Calculations on the reaction Co(Me-amd)2* → Co(CH3NC(CH3)NCH2)(Me-amd)* + H* on Co/Si-terminated CoSi(100) precovered with 2.6 N(CH3)2 per nm² (1.56 nm² cell, Me-amd: N,N'-dimethylacetamidinate) with harmonic transition-state theory on rev-vdW-DF2 (remark: this method missed its lab check on clean surfaces' barriers; may be too fast, as any rise to the separated fragments isn't counted) yield a log10 k_fwd (s⁻¹) at 200 °C of 4.3, a log10 k_fwd (s⁻¹) at 300 °C of 6.0, a log10 k_fwd (s⁻¹) at 400 °C of 7.1 and a common logarithm of the reaction probability per surface collision from the gas phase at 300 °C, layer blocking not included of 0.0.

Calculations on SiH2Cl2 adsorbed on Ni-terminated δ-Ni2Si(100) (axes b < a < c) precovered with 5.7 Cl per nm² (slab cell with a surface area of 1.05 nm²) with optB88-vdW//rev-vdW-DF2 (remark: the same calculation in rev-vdW-DF2 missed its lab check on clean surfaces; the layer rearranges into a higher form than its reference, and a lower one may exist) yield a ΔE_ads (negative for stable adsorption) of -1.21 eV.

With RPBE//r2SCAN+rVV10, we obtain for the reaction SiHCl3(g) → SiCl3* + H* (dissociative adsorption) at facing atoms of two dimer rows (bare Si and bare Si) on clean Si(001)-2×1 (2.36 nm² cell) (remark: not checked against measurements; a bare dimer is flat rather than buckled in some state) a pre-reaction adsorption energy (negative = energetically favorable) of 0.19 eV and an energy of reaction from isolated reactants to product of -1.05 eV.

Calculations on an O atom (bonded to 2 In and 2 Zn; 3.58 Å from the defect) at interstitial H (charge -1; as a hydroxyl; nearest metals Ga at 2.3 Å, Zn at 2.3 Å, Zn at 2.6 Å, Zn at 2.7 Å and Zn at 2.8 Å) in amorphous InGaZnO_x (In/Ga/Zn molar ratio 1/3/6) with r²SCAN (remark: such values missed their lab check; a learned potential made the glass; metals trap two of the electrons, and in HSE06 such forms are almost never as stable as charge +1) yield a nuclear quadrupole coupling constant C_Q of ¹⁷O of -2.15 MHz and a η_Q of 0.17.

With r2SCAN+rVV10//rev-vdW-DF2, we obtain for the reaction Al(hfac)I* → Al(hfac)* + I* on Al/Cu-terminated θ-CuAl2(101) (hfac: hexafluoroacetylacetonate) (remark: this method puts whole depositions too far uphill) a reaction energy E_rxn, non-interacting separate adsorbates of -0.01 eV.

With PBEsol on r2SCAN+rVV10 geometries, we obtain for a polar Pca2_1 Hf0.5Zr0.5O2(111) slab between the (0001) faces of two ruthenium electrodes shorted together (6 cation planes thick, ordered alloy, hcp Ru strained to fit the film, abrupt single-domain model, polarization counted from cubic fluorite, with V in place of all the outermost cations and 1/2 O added for each outermost cation at its top interface) (remark: not checked against measurements; sensitive to spin; such voltages were far off in lab checks, mostly with the wrong sign) a built-in potential difference at zero D field (electron SBH, top minus bottom) of 0.29 V.

Calculations on Ag on Si's site in α-quartz SiO2 (space group P3221) (net spin 0 μB at charge -1 and 1 μB at charge -2) with HSE06 (remark: a lower electronic state was found; such values missed their lab check) yield a structural relaxation energy of the q = -1 state from the atomic positions of the q = -2 state of 1.17 eV and a structural relaxation energy of the q = -2 state from the atomic positions of the q = -1 state of 1.54 eV.

With rev-vdW-DF2//r2SCAN+rVV10, we obtain for the reaction Cl* + SiMe3* → SiMe3Cl (ligand's removal by a reducing agent's fragment; following SiMe3Cl → SiMe3* + Cl*; the grafted Si is bonded to one Rh of the surface) on bare Rh(111) (0.99 nm² cell) (remark: not checked against measurements; its electronic state is in doubt; r2SCAN+rVV10's magnetism here may be an artefact) a forward reaction barrier, E_a,fwd of 1.58 eV, a reverse barrier from the adsorbed products of 0.74 eV and an E_a,overall incl. desorption (largest energy increase from any state to a later one) of 1.58 eV.

With r²SCAN, we obtain for a nearest-neighbor P_N–Ca_Ga pair in wurtzite gallium nitride (net spin moment: 0 μB for charge +3, 1 μB for charge +2, metastable defect configuration for charge +3) (remark: it has rearranged away from the named sites; one charge is never the lowest (negative U); the same atoms are lower as another defect; one charge would lose its carrier to a band) a generalized coordinate change ΔQ, charge states +3/+2 of 1.93 amu^½ Å and a largest atomic displacement between the +3 and +2 charge states of 0.12 angstrom.

Calculations on the reaction TaCl5 → TaCl4* + Cl* (dissociative adsorption) on bare m-HfO2(-111) (A_cell = 1.31 nm²) with transition-state theory on RPBE//r2SCAN+rVV10 (remark: r2SCAN+rVV10 missed its lab check on barriers) yield a decadic logarithm of the unimolecular rate constant (s⁻¹) for reaction of the adsorbed complex at 100 °C of 5.6, a decadic logarithm of the unimolecular rate constant (s⁻¹) for reaction of the adsorbed complex at 200 °C of 7.1, a decadic logarithm of the unimolecular rate constant (s⁻¹) for reaction of the adsorbed complex at 300 °C of 8.0 and a decadic logarithm of the unimolecular rate constant (s⁻¹) for reaction of the adsorbed complex at 400 °C of 8.7.

With RPBE//rev-vdW-DF2, we obtain for the reaction Hf(NH3)Cp2Cl* → Hf(NH3)Cp2* + Cl* on Hf/N-terminated HfN(100) (remark: this method puts whole depositions too far uphill) a reaction energy E_rxn, non-interacting separate adsorbates of -0.07 eV.

With r²SCAN, we obtain for an O atom (neighbours Zn at 2.05 Å (which has 5 O), In at 2.13 Å (6 O), In at 2.15 Å (6 O), In at 2.17 Å (6 O)) in In-Zn-O in the amorphous phase (In:Zn at. ratio 2:1) (melt-quench model no. 3, without defects) (remark: not checked against measurements; a learned potential made the glass) an initial-state ΔBE(O 1s) vs. the O mean in the defect-free film of -0.05 eV.

Calculations on an O atom (neighbours Zn at 1.89 Å (which has 4 O), In at 2.12 Å (6 O), In at 2.13 Å (6 O)) in amorphous In-Ga-Zn oxide (In:Ga:Zn = 1:1:2) (defect-free, quenched sample 8, 1 eV broadening, energy scale calibrated to ZnO's measured peak) with r2SCAN with a full core hole (remark: not checked against measurements; a learned potential made the glass) yield a σ_peak (O K-edge absorption, 1st of 3 peaks) of 0.73 Mb, a cross section at the 2nd of 3 maxima in the O K-edge NEXAFS of 0.79 Mb and an O K-edge XAS peak height (absolute cross section, 3rd of 3 peaks) of 0.48 Mb.

With PBEsol ΔSCF on r2SCAN+rVV10 geometries, we obtain for a C atom (in a molecule with no bond to the surface; bonded to 3 H and C; one of 3 alike) of intact adsorbed tBuCOOH on NH2- and NH-covered beta-phase Si3N4(0001) (6.0 and 6.0 per nm², respectively) (surface concentration Γ = 0.67 nm⁻²) (remark: its lab check passed, but had no case like this) a C 1s core-level binding energy (CLBE, from the surface's pre-adsorption vacuum level, aligned to one measured peak) of 288.82 eV.

Calculations on the polar Pca2₁ phase of Hf0.5Zr0.5O2 with 3.12 cat.% Sr and compensating vacancies on 1.56% of O sites (biaxially strained (-2%) (001) film, single Zr16Hf15SrO63 SQS, coherent polarization reversal through the tetragonal structure) with r2SCAN+rVV10 yield a volume per cation at the transition state of 32.86 Å^3 and a computed electronic band gap (at the transition state) of 4.3 eV.

With r2SCAN+rVV10, we obtain for a w-Al0.67Sc0.33N(0001) capacitor (Pt(111) electrodes, shorted, V = 0) (8 cation planes thick, ordered alloy with zigzag chains of the rarer cation, fcc Pt strained to fit the film, abrupt single-domain model, polarized from bottom to top, with one added H atom in the layer of cation plane 5 from the bottom, one per 55 Å², neutral cell, planes counted from the interface that the polarization points away from) (remark: not checked against measurements) a local cation–anion polar displacement normal to the interface at cation plane 7 of 0.56 angstrom and a local cation–anion polar displacement normal to the interface at cation plane 8 of 0.61 angstrom.